Calculated properties

According to rev-vdW-DF2, Ga<sub>3</sub>RhSr (No. 107) has a density of states within about 0.4 eV of the Fermi energy of 0.505 states/eV per atom.